- gaseous Ru(acac)2(cod)⁺, doublet, cation of: bis(acetylacetonato)(1,5-cyclooctadiene)ruthenium: ωB97X-D3(BJ) shortest Ru-O distance (center to ligand) 1.973 Å, longest Ru-O distance (center to ligand) 2.031 Å, Ru-C distance (center to ligand) 2.295 Å, smallest O-Ru-O angle 83 degrees, largest O-Ru-O angle 169 degrees, smallest O-Ru-cod angle 95 degrees
- 4H-silicon carbide, Al_Si–O_i pair, lowest formation energy configuration for each q: DD-r²SCAN (remark: not checked against measurements) relaxation volume (charge 0) 13.0 Å³, slope of the formation energy with tensile biaxial strain in the (001) plane (charge 0) -299 meV/%, slope of the formation energy with tensile strain under uniaxial stress along [100] (charge 0, minimum over orientations) -145 meV/%, slope of the formation energy with tensile strain under uniaxial stress along [100] (charge 0, maximum over orientations) -68 meV/%
- α-aluminum oxide, point defect Se_O, q = +4, Se displaced from the lattice site on relaxation, similar to a vacancy–interstitial complex: DFT (PBEsol) on-site force constant of Se (softest direction) 10.3 eV/Å², on-site force constant of Se (intermediate direction) 28.5 eV/Å², on-site force constant of Se (stiffest direction) 32.0 eV/Å²
- In-Ga-O in the amorphous phase (In:Ga at. ratio 1:2), O atom (bonded to 2 In and 2 Ga; 3.35 Å from the defect) at an O vacancy (charge +2; the missing O was bonded to 1 In and 2 Ga; nearest metals Ga at 2.1 Å, In at 2.1 Å, Ga at 2.2 Å, Ga at 2.6 Å and Ga at 3.4 Å): r2SCAN meta-GGA (remark: not checked against measurements; a learned potential made the glass; without the cell's charged background, about 0.2 eV higher per unit of positive charge; with the core hole its sign may differ) initial-state O 1s binding-energy shift (relative to its element's mean in the defect-free film) 0.29 eV, initial-state O 1s binding-energy shift (relative to the same atom without the defect) -0.13 eV